Relaxed structures from a DFT study of Tl on Si's site at the 90° Shockley partial in Si (Fd-3m)

They can include metastable forms and reference structures, such as a clean host or a free molecule. Learned potentials proposed many of the starting structures, and made any amorphous part.

The defect in the dipole's cell (Si575Tl, charge +1), relaxed in r2SCAN:
576
Lattice="18.8602 -18.9094 0.0129 21.0645 18.9094 -0.0214 0 0 15.3992" pbc="T T T"
Si 19.635 -16.149 0.017
Si 21.825 -15.346 0.018
Si 15.059 -13.006 0.014
Si 21.735 -12.989 0.013
Si 17.283 -12.208 0.015
Si 23.922 -12.159 0.011
Si 10.547 -9.856 0.018
Si 17.258 -9.841 0.012
Si 23.9 -9.817 0.007
Si 19.486 -9.054 0.01
Si 19.521 -6.693 0.01
Si 26.134 -6.693 0
Si 8.26 -5.879 0.01
Si 15.072 -5.896 0.004
Si 21.751 -5.902 0.006
Si 28.35 -5.927 0.022
Si 34.844 -3.693 0.015
Si 28.401 -3.579 0.038
Si 15.171 -3.53 0.003
Si 21.861 -3.542 0.005
Si 3.682 -2.753 0.019
Si 17.445 -2.758 0.003
Si 24.099 -2.749 -0.003
Si 17.741 -0.409 0.01
Si 1.083 0.399 0.03
Si 20.258 2.744 0.003
Si 33.985 2.681 0.005
Si 7.337 2.792 0.001
Si 13.742 2.893 0.015
Si 22.505 3.544 0.004
Si 36.203 3.534 0.001
Si 15.951 3.601 0.005
Si 16.015 5.936 0.008
Si 22.614 5.903 0.002
Si 29.334 5.892 0.047
Si 18.227 6.701 0.002
Si 24.856 6.685 0.007
Si 31.598 6.652 0.007
Si 18.253 9.045 0.005
Si 11.642 9.061 -0.011
Si 24.89 9.051 0.003
Si 13.85 9.818 0.023
Si 20.458 9.844 -0.002
Si 27.123 9.84 0.015
Si 20.428 12.199 -0.002
Si 27.102 12.214 0.001
Si 16.041 12.894 0
Si 22.634 12.994 -0.005
Si 22.54 15.353 -0.007
Si 18.123 16.122 -0.007
Si 3.348 -0.395 0.081
Si 7.628 0.429 0.071
Si 29.278 3.516 0.082
Si 13.831 12.152 0.057
Si 30.615 -2.842 0.18
Si 13.347 0.611 0.261
Si 31.215 -0.667 0.932
Si 11.133 0.616 1.254
Si 33.433 -0.643 1.748
Si 11.721 -3.423 1.805
Si 10.575 2.867 1.759
Si 16.313 -16.151 1.939
Si 18.516 -15.347 1.942
Si 18.417 -12.99 1.937
Si 25.022 -12.958 1.922
Si 13.891 -12.257 1.938
Si 20.625 -12.199 1.935
Si 13.891 -9.863 1.93
Si 20.595 -9.843 1.932
Si 27.187 -9.818 1.906
Si 16.131 -9.064 1.938
Si 29.406 -9.096 1.926
Si 9.428 -9.034 1.945
Si 22.805 -9.043 1.933
Si 29.404 -6.775 1.934
Si 16.168 -6.687 1.94
Si 22.836 -6.693 1.93
Si 9.436 -6.63 1.931
Si 18.415 -5.909 1.935
Si 25.051 -5.909 1.924
Si 11.688 -5.821 1.869
Si 25.143 -3.558 1.926
Si 4.834 -3.53 1.948
Si 18.522 -3.545 1.937
Si 20.774 -2.754 1.926
Si 14.059 -2.702 1.907
Si 21.052 -0.403 1.908
Si 27.62 -0.43 1.886
Si 23.325 0.391 1.857
Si 37.705 0.398 1.914
Si 23.612 2.741 1.919
Si 4.072 2.763 1.933
Si 16.964 2.752 1.934
Si 32.722 3.375 1.93
Si 19.191 3.54 1.93
Si 25.899 3.499 1.921
Si 6.224 3.609 1.904
Si 12.709 3.727 1.919
Si 32.715 5.797 1.921
Si 19.297 5.894 1.927
Si 25.979 5.878 1.923
Si 12.732 6.035 1.929
Si 14.948 6.732 1.933
Si 21.518 6.696 1.926
Si 8.341 6.768 1.861
Si 14.955 9.06 1.944
Si 21.556 9.055 1.926
Si 28.257 9.059 1.947
Si 17.16 9.825 1.934
Si 23.779 9.849 1.925
Si 17.132 12.163 1.94
Si 23.757 12.213 1.924
Si 19.317 12.98 1.925
Si 25.979 13.015 1.926
Si 19.222 15.331 1.922
Si 21.405 16.142 1.917
Si 21.081 18.498 1.921
Si 31.601 -6.023 2.023
Si 33.784 -2.941 1.952
Si 27.359 -2.785 1.959
Si 7.059 -2.703 1.956
Si 14.529 -0.374 2.007
Si 4.478 0.417 2
Si 16.747 0.398 1.957
Si 30.371 2.654 2.026
Si 28.229 6.67 1.98
Si 31.593 -3.694 2.107
Si 6.791 -0.337 2.106
Si 29.791 0.352 2.41
Si 11.233 -0.341 3.461
Si 34.311 0.341 3.725
Si 9.465 3.683 3.694
Si 26.088 -9.07 3.838
Si 12.775 -9.03 3.846
Si 26.094 -6.742 3.849
Si 12.794 -6.63 3.824
Si 21.851 -3.551 3.849
Si 24.076 -2.759 3.846
Si 10.661 -2.647 3.753
Si 24.293 -0.404 3.82
Si 36.602 -0.422 3.807
Si 1.098 0.405 3.845
Si 26.51 0.372 3.773
Si 33.987 2.703 3.83
Si 13.683 2.781 3.825
Si 22.514 3.541 3.842
Si 36.209 3.533 3.836
Si 22.623 5.905 3.846
Si 9.447 6.007 3.763
Si 24.866 6.691 3.843
Si 24.907 9.067 3.845
Si 20.42 12.188 3.85
Si 27.144 12.268 3.849
Si 22.624 12.986 3.846
Si 22.524 15.342 3.843
Si 18.123 16.137 3.847
Si 19.641 -16.146 3.868
Si 21.828 -15.342 3.869
Si 15.062 -13.01 3.858
Si 21.73 -12.992 3.861
Si 17.286 -12.213 3.861
Si 23.923 -12.194 3.856
Si 10.547 -9.868 3.862
Si 23.888 -9.851 3.854
Si 17.262 -9.848 3.858
Si 19.487 -9.061 3.857
Si 19.522 -6.701 3.855
Si 28.309 -6.039 3.853
Si 15.056 -5.871 3.863
Si 21.747 -5.906 3.854
Si 8.323 -5.798 3.864
Si 28.332 -3.731 3.864
Si 34.843 -3.641 3.9
Si 15.13 -3.494 3.868
Si 8.312 -3.384 3.854
Si 3.657 -2.761 3.863
Si 17.424 -2.745 3.864
Si 3.332 -0.403 3.868
Si 17.723 -0.396 3.917
Si 13.431 0.424 3.9
Si 19.993 0.392 3.864
Si 20.267 2.743 3.851
Si 26.979 2.703 3.875
Si 7.291 2.894 3.856
Si 15.9 3.548 3.854
Si 29.349 5.836 3.915
Si 15.992 5.899 3.856
Si 31.604 6.636 3.854
Si 18.209 6.675 3.852
Si 11.641 6.769 3.851
Si 18.243 9.023 3.853
Si 11.638 9.089 3.858
Si 13.858 9.806 3.876
Si 20.447 9.833 3.851
Si 27.142 9.881 3.86
Si 13.849 12.129 3.912
Si 16.033 12.93 3.872
Si 30.463 -2.862 4.031
Si 29.315 3.435 3.975
Si 7.7 0.604 4.122
Si 29.88 -0.62 4.588
Si 9.904 0.607 5.122
Si 27.665 -0.616 5.536
Si 10.442 2.851 5.627
Si 11.712 -3.433 5.738
Si 33.426 -0.441 5.723
Si 37.718 0.398 5.72
Si 8.353 6.747 5.713
Si 16.297 -16.155 5.789
Si 18.505 -15.356 5.793
Si 18.409 -12.997 5.79
Si 25.019 -12.945 5.795
Si 13.938 -12.206 5.783
Si 20.619 -12.208 5.788
Si 20.585 -9.853 5.785
Si 13.914 -9.83 5.77
Si 27.192 -9.83 5.758
Si 22.793 -9.062 5.779
Si 29.399 -9.069 5.792
Si 9.428 -9.044 5.788
Si 16.15 -9.048 5.781
Si 16.182 -6.681 5.777
Si 22.815 -6.717 5.78
Si 29.398 -6.747 5.799
Si 9.435 -6.642 5.785
Si 31.604 -6.009 5.84
Si 18.426 -5.907 5.779
Si 25.025 -5.947 5.774
Si 11.683 -5.83 5.763
Si 25.084 -3.613 5.777
Si 4.818 -3.542 5.781
Si 18.533 -3.549 5.778
Si 27.29 -2.901 5.768
Si 20.783 -2.754 5.776
Si 33.711 -2.806 5.785
Si 7.029 -2.704 5.771
Si 14.02 -2.697 5.817
Si 21.056 -0.404 5.784
Si 4.313 0.41 5.822
Si 16.591 0.403 5.844
Si 23.288 0.406 5.761
Si 16.951 2.745 5.782
Si 4.074 2.774 5.783
Si 23.591 2.755 5.775
Si 19.185 3.53 5.773
Si 25.862 3.535 5.772
Si 32.856 3.51 5.785
Si 6.232 3.63 5.8
Si 12.655 3.58 5.753
Si 12.701 5.925 5.761
Si 19.295 5.886 5.775
Si 25.965 5.901 5.774
Si 32.781 5.884 5.774
Si 14.915 6.685 5.781
Si 21.518 6.686 5.771
Si 28.219 6.679 5.804
Si 14.941 9.023 5.795
Si 21.556 9.046 5.772
Si 28.254 9.063 5.784
Si 17.15 9.799 5.778
Si 23.778 9.838 5.77
Si 17.134 12.138 5.778
Si 23.753 12.202 5.768
Si 19.314 12.979 5.773
Si 25.97 13.007 5.769
Si 19.229 15.337 5.771
Si 21.413 16.146 5.77
Si 21.115 18.509 5.751
Si 31.584 -3.687 5.892
Si 6.524 -0.372 5.883
Si 14.267 -0.336 5.945
Si 30.63 2.688 5.882
Si 31.247 0.38 6.17
Si 9.812 -0.373 7.308
Si 26.727 0.345 7.52
Si 10.411 -2.68 7.596
Si 24.425 -0.408 7.63
Si 34.52 0.364 7.613
Si 9.461 3.675 7.586
Si 9.439 5.997 7.64
Si 19.636 -16.149 7.721
Si 21.825 -15.347 7.72
Si 15.067 -12.998 7.715
Si 21.734 -12.99 7.714
Si 17.289 -12.204 7.716
Si 23.92 -12.162 7.711
Si 10.548 -9.861 7.715
Si 17.26 -9.838 7.712
Si 23.897 -9.82 7.707
Si 12.784 -9.051 7.696
Si 19.486 -9.053 7.711
Si 26.105 -9.04 7.684
Si 12.815 -6.665 7.674
Si 19.519 -6.693 7.711
Si 26.128 -6.7 7.698
Si 8.26 -5.879 7.708
Si 15.072 -5.897 7.704
Si 21.748 -5.903 7.707
Si 28.341 -5.935 7.719
Si 28.386 -3.589 7.724
Si 34.82 -3.647 7.68
Si 8.187 -3.506 7.698
Si 15.17 -3.53 7.704
Si 21.852 -3.545 7.707
Si 3.684 -2.752 7.722
Si 17.445 -2.758 7.704
Si 24.086 -2.753 7.698
Si 17.74 -0.409 7.713
Si 36.73 -0.417 7.666
Si 1.087 0.4 7.735
Si 19.98 0.393 7.695
Si 20.255 2.742 7.703
Si 27.008 2.703 7.657
Si 34.01 2.701 7.714
Si 7.336 2.791 7.701
Si 13.741 2.892 7.715
Si 22.5 3.544 7.699
Si 29.317 3.451 7.727
Si 36.22 3.545 7.706
Si 15.951 3.6 7.705
Si 29.352 5.847 7.711
Si 16.014 5.935 7.708
Si 22.612 5.902 7.7
Si 31.604 6.647 7.696
Si 11.644 6.736 7.681
Si 18.227 6.696 7.7
Si 24.853 6.685 7.699
Si 18.255 9.038 7.701
Si 11.643 9.059 7.688
Si 24.89 9.052 7.699
Si 13.853 9.811 7.719
Si 20.458 9.843 7.697
Si 27.12 9.847 7.705
Si 13.836 12.141 7.746
Si 20.429 12.198 7.696
Si 27.101 12.218 7.697
Si 16.029 12.926 7.686
Si 22.635 12.995 7.695
Si 22.543 15.353 7.694
Si 18.113 16.128 7.688
Si 30.6 -2.86 7.846
Si 3.35 -0.395 7.785
Si 7.627 0.429 7.771
Si 13.348 0.61 7.961
Si 31.154 -0.616 8.332
Si 11.134 0.616 8.953
Si 33.346 -0.624 9.369
Si 11.721 -3.423 9.505
Si 27.579 -0.422 9.542
Si 10.575 2.866 9.458
Si 16.313 -16.151 9.647
Si 18.517 -15.348 9.647
Si 18.416 -12.99 9.64
Si 25.021 -12.958 9.622
Si 13.891 -12.256 9.637
Si 20.625 -12.199 9.637
Si 13.89 -9.862 9.629
Si 20.595 -9.843 9.633
Si 27.186 -9.82 9.604
Si 16.131 -9.064 9.639
Si 29.405 -9.1 9.624
Si 9.429 -9.035 9.639
Si 22.805 -9.043 9.633
Si 29.403 -6.78 9.628
Si 16.167 -6.687 9.64
Si 22.836 -6.693 9.631
Si 9.436 -6.631 9.629
Si 18.415 -5.909 9.637
Si 25.052 -5.909 9.623
Si 11.688 -5.822 9.568
Si 25.144 -3.557 9.624
Si 4.836 -3.53 9.649
Si 18.521 -3.545 9.64
Si 33.761 -2.916 9.622
Si 20.773 -2.754 9.631
Si 27.361 -2.781 9.648
Si 14.059 -2.702 9.607
Si 21.048 -0.403 9.616
Si 23.319 0.391 9.567
Si 37.708 0.399 9.616
Si 23.607 2.742 9.612
Si 4.072 2.762 9.635
Si 16.964 2.752 9.635
Si 32.722 3.382 9.627
Si 19.191 3.539 9.631
Si 25.892 3.503 9.601
Si 6.224 3.609 9.605
Si 12.709 3.727 9.619
Si 32.714 5.801 9.619
Si 19.297 5.893 9.627
Si 25.977 5.881 9.613
Si 12.733 6.034 9.629
Si 14.948 6.733 9.634
Si 21.519 6.695 9.625
Si 28.229 6.668 9.635
Si 8.34 6.766 9.561
Si 14.955 9.061 9.644
Si 21.557 9.054 9.625
Si 28.257 9.057 9.625
Si 17.16 9.825 9.622
Si 23.779 9.848 9.623
Si 17.132 12.162 9.613
Si 23.758 12.213 9.623
Si 19.316 12.981 9.621
Si 25.98 13.014 9.625
Si 19.22 15.332 9.611
Si 21.404 16.141 9.616
Si 21.082 18.498 9.63
Si 31.604 -6.038 9.707
Si 7.06 -2.704 9.656
Si 14.53 -0.374 9.709
Si 4.48 0.417 9.703
Si 16.748 0.398 9.66
Si 30.364 2.675 9.709
Si 31.591 -3.719 9.758
Si 6.792 -0.338 9.807
Si 29.767 0.37 9.899
Si 11.233 -0.341 11.161
Si 34.241 0.315 11.389
Si 9.466 3.683 11.394
Si 26.095 -9.063 11.537
Si 12.775 -9.03 11.545
Si 26.102 -6.732 11.547
Si 12.793 -6.629 11.524
Si 28.322 -6.03 11.549
Si 34.848 -3.671 11.546
Si 24.086 -2.757 11.547
Si 10.66 -2.648 11.453
Si 24.314 -0.403 11.525
Si 36.57 -0.429 11.492
Si 1.1 0.406 11.549
Si 26.538 0.381 11.466
Si 33.953 2.685 11.537
Si 13.683 2.781 11.526
Si 22.517 3.541 11.541
Si 36.188 3.52 11.54
Si 22.625 5.905 11.545
Si 9.447 6.007 11.463
Si 31.597 6.642 11.547
Si 18.209 6.678 11.55
Si 24.868 6.691 11.539
Si 18.242 9.026 11.547
Si 24.908 9.066 11.543
Si 20.447 9.833 11.549
Si 20.419 12.188 11.546
Si 27.146 12.261 11.546
Si 16.038 12.909 11.547
Si 22.624 12.984 11.545
Si 22.522 15.341 11.541
Si 18.122 16.135 11.536
Si 19.642 -16.145 11.571
Si 21.83 -15.34 11.571
Si 15.052 -13.019 11.559
Si 21.732 -12.989 11.562
Si 17.279 -12.219 11.562
Si 23.926 -12.191 11.556
Si 10.545 -9.863 11.561
Si 17.258 -9.852 11.558
Si 23.893 -9.846 11.554
Si 19.485 -9.063 11.558
Si 19.523 -6.702 11.556
Si 15.055 -5.871 11.563
Si 21.749 -5.905 11.555
Si 8.323 -5.8 11.563
Si 28.353 -3.715 11.556
Si 15.13 -3.493 11.569
Si 21.856 -3.55 11.551
Si 8.312 -3.386 11.554
Si 3.657 -2.763 11.564
Si 17.423 -2.745 11.566
Si 3.333 -0.404 11.571
Si 17.724 -0.396 11.621
Si 13.43 0.424 11.6
Si 19.996 0.393 11.572
Si 20.269 2.744 11.552
Si 26.958 2.723 11.562
Si 7.292 2.894 11.556
Si 15.9 3.55 11.555
Si 29.259 3.504 11.614
Si 15.992 5.901 11.557
Si 29.329 5.884 11.584
Si 11.641 6.769 11.55
Si 11.638 9.09 11.556
Si 13.856 9.81 11.578
Si 27.145 9.871 11.551
Si 13.844 12.135 11.609
Si 30.517 -2.887 11.687
Si 7.702 0.604 11.822
Si 29.917 -0.642 12.011
Si 9.906 0.607 12.822
Si 27.744 -0.603 13.21
Si 10.443 2.851 13.327
Si 11.711 -3.433 13.438
Si 33.525 -0.609 13.4
Si 37.694 0.391 13.409
Si 8.356 6.751 13.412
Si 21.102 18.507 13.446
Si 16.288 -16.161 13.487
Si 18.499 -15.358 13.492
Si 18.407 -12.999 13.489
Si 25.021 -12.941 13.495
Si 13.926 -12.216 13.483
Si 20.618 -12.208 13.488
Si 20.587 -9.852 13.485
Si 13.906 -9.835 13.47
Si 27.196 -9.824 13.458
Si 16.145 -9.054 13.481
Si 22.797 -9.058 13.478
Si 29.404 -9.063 13.491
Si 9.427 -9.044 13.489
Si 16.179 -6.684 13.477
Si 22.823 -6.711 13.48
Si 29.403 -6.737 13.499
Si 9.434 -6.642 13.485
Si 31.61 -5.991 13.545
Si 18.425 -5.909 13.479
Si 25.036 -5.936 13.474
Si 11.682 -5.831 13.462
Si 25.11 -3.598 13.476
Si 4.819 -3.547 13.48
Si 18.534 -3.55 13.478
Si 27.327 -2.883 13.468
Si 33.787 -2.911 13.481
Si 20.786 -2.754 13.477
Si 7.029 -2.706 13.47
Si 14.019 -2.697 13.517
Si 21.071 -0.405 13.487
Si 4.317 0.41 13.522
Si 16.589 0.404 13.544
Si 23.312 0.403 13.469
Si 16.952 2.746 13.482
Si 4.076 2.775 13.482
Si 23.592 2.754 13.476
Si 19.187 3.534 13.474
Si 25.859 3.539 13.477
Si 32.807 3.491 13.484
Si 6.234 3.632 13.499
Si 12.656 3.582 13.452
Si 12.701 5.927 13.46
Si 19.295 5.892 13.475
Si 25.962 5.905 13.476
Si 32.759 5.881 13.476
Si 14.914 6.689 13.482
Si 21.521 6.687 13.471
Si 28.214 6.684 13.507
Si 14.938 9.029 13.497
Si 21.556 9.047 13.472
Si 28.251 9.066 13.485
Si 17.15 9.798 13.474
Si 23.78 9.836 13.471
Si 17.133 12.136 13.47
Si 23.753 12.201 13.467
Si 19.313 12.976 13.47
Si 25.972 12.999 13.469
Si 19.222 15.332 13.465
Si 21.408 16.145 13.467
Si 31.595 -3.657 13.602
Si 6.526 -0.372 13.582
Si 14.265 -0.335 13.645
Si 30.472 2.886 13.557
Tl 31.155 0.449 14.006
Si 9.812 -0.372 15.008
Si 26.805 0.347 15.234
Si 10.41 -2.68 15.295
Si 24.472 -0.406 15.333
Si 34.49 0.336 15.306
Si 9.462 3.676 15.285
Si 9.439 5.999 15.339
Si 12.784 -9.05 15.398
Si 26.109 -9.034 15.384
Si 12.816 -6.664 15.374
Si 8.186 -3.506 15.398
Si 36.721 -0.427 15.36
Si 19.981 0.395 15.39
Si 27.003 2.716 15.369
Si 11.644 6.738 15.38
